DFT results

PBEsol on HSE06 geometries run on β-Ga2O3 (space group C2/m), Li on Ga's site next to Sn on Ga's site, charge +1, spin 1, on the Ga site with 4 O at a mean 1.84 Å and the Ga site with 6 O at a mean 2.00 Å, about Cs symmetry, nucleus: Ga with 4 O at 1.82 to 1.86 Å, 3.3 Å from the atom with the most spin (remark: the isotropic part lacks core polarization) finished: A_iso(⁶⁹Ga) = -19.9 MHz, ⁶⁹Ga anisotropic hyperfine parameter b (A∥ = a + 2b) = 0.58 MHz
DD-PBE0 on HSE06 geometries run on wurtzite GaN, missing Ga atom next to a Sc atom occupying a Ga lattice site, charge -1, spin 1, about Cs symmetry, nucleus: Ga with 4 N at 1.88 to 1.97 Å, 3.85 Å from the atom with the most spin (remark: the isotropic part lacks core polarization) finished: A_iso(⁶⁹Ga) = -5.39 MHz, ⁶⁹Ga anisotropic hyperfine parameter b (A∥ = a + 2b) = 0.20 MHz